Task: estimate the DFT-LDA result for Ca$_2$OF$_2$ (Cmmm) (remark: doubtful).
Answer: hole mass (harmonic mean over directions) 2.550 m_e

Q: What does r2SCAN meta-GGA give for orthorhombic perovskite YGaO$_3$?
A: The hole mass (harmonic mean over directions) is 1.214 m_e.

Q: What does r2SCAN meta-GGA give for YLuO$_3$ (P3m1)?
A: The hole mass (harmonic mean over directions) is 0.940 m_e.

Q: What does AM05 give for ferroelectric lithium niobate (R3c) (uniaxial strain ∥ [1$\bar{1}$00]: -3%, transverse dimensions constant)?
A: The hole mass (harmonic mean over directions) is 1.826 m_e.

Task: estimate the DFT (PBEsol) result for Cs$_2$Ba$_2$Cl$_5$Br (Cmmm) (remark: doubtful).
Answer: hole mass (harmonic mean over directions) 2.486 m_e

Task: estimate the r2SCAN meta-GGA result for ScIn2AlO6 (R3).
Answer: hole mass (harmonic mean over directions) 1.577 m_e

Task: estimate the r2SCAN meta-GGA result for NaBiTi2O6 (C2/m) (+2% biaxial strain in the (100) plane, other dimensions held) (remark: doubtful).
Answer: hole mass (harmonic mean over directions) 1.165 m_e

Q: What does DFT-LDA give for ScGe2SbS5 (P3m1)?
A: The hole mass (harmonic mean over directions) is 0.406 m_e.

Task: estimate the PBE+D3 result for ZnSnS3 (P3m1) (started as P3m1) (remark: doubtful: the gap is so narrow that the bands may be inverted).
Answer: hole mass (harmonic mean over directions) 0.408 m_e

Task: estimate the GLLB-SC result for ideal β-cristobalite germanium dioxide (Fd$\bar{3}$m) (under 1.5 GPa) (remark: doubtful).
Answer: hole mass (harmonic mean over directions) 2.188 m_e

Task: estimate the PBEsol+D3 result for ordered Ca$_{0.5}$Sr$_{0.5}$O$_2$ (C2/m).
Answer: hole mass (harmonic mean over directions) 1.231 m_e

Q: What does DFT (PBEsol) give for MgZn$_5$O$_6$ (R3)?
A: The hole mass (harmonic mean over directions) is 0.573 m_e, the shear modulus (Hill average) is 40.49 GPa, the Young's modulus (Hill average) is 110.8 GPa, the elastic constant C11 is 198.7 GPa and the elastic constant C12 is 120.0 GPa.

Q: What does r2SCAN meta-GGA give for Pb$_3$ZrTi$_2$O$_9$ (Pmm2) (+1% (010) biaxial strain) (remark: doubtful)?
A: The hole mass (harmonic mean over directions) is 0.550 m_e.

Q: What does DFT-LDA give for Sr$_3$PbTi$_2$O$_9$ (P4/mmm)?
A: The hole mass (harmonic mean over directions) is 0.576 m_e.

Task: estimate the DFT (PBE) result for ScMg2TaO6 (Fm-3m) (remark: doubtful).
Answer: hole mass (harmonic mean over directions) 1.581 m_e

Q: What does DFT (PBEsol) give for α-silicon nitride (-1.5% (0001) biaxial strain)?
A: The hole mass (harmonic mean over directions) is 1.477 m_e and the mean in-plane stress, positive in tension is -7.260 GPa.

Task: estimate the DFT (PBEsol) result for stannite-type copper zinc germanium sulfide.
Answer: hole mass (harmonic mean over directions) 0.249 m_e, shear modulus (Hill average) 36.10 GPa, Young's modulus (Hill average) 95.01 GPa, elastic constant C11 115.3 GPa and elastic constant C12 71.39 GPa

Task: estimate the DFT (PBEsol) result for AlGaO3 (R-3) (-3% biaxial strain in the (0001) plane).
Answer: hole mass (harmonic mean over directions) 1.496 m_e and mean in-plane stress, positive in tension -16.81 GPa

Q: What does DFT-LDA give for Ga4AlP5 (R3m)?
A: The hole mass (harmonic mean over directions) is 0.231 m_e.

Q: What does LDA (VWN) give for TiSiC$_2$ (R3m) (lattice parameters set to ZrSiC$_2$ values) (remark: doubtful)?
A: The hole mass (harmonic mean over directions) is 0.678 m_e.

Q: What does LAK give for MgTiO3 (R-3) (on the lattice of MnTiO3) (remark: doubtful)?
A: The hole mass (harmonic mean over directions) is 2.428 m_e.

Task: estimate the DFT (PBEsol) result for Hf2ZrTiO8 (I-4) (+1.2% biaxial strain in the (100) plane).
Answer: hole mass (harmonic mean over directions) 1.815 m_e, energy relative to the unstrained cell 2.230 meV/atom and mean in-plane stress, positive in tension 2.858 GPa

Task: estimate the DFT (PBEsol) result for Sr$_2$HfTiO$_6$ (Pmm2) (remark: doubtful).
Answer: hole mass (harmonic mean over directions) 1.313 m_e

Q: What does r2SCAN meta-GGA give for Ti$_2$SnSiO$_8$ (Pmmm)?
A: The hole mass (harmonic mean over directions) is 1.905 m_e.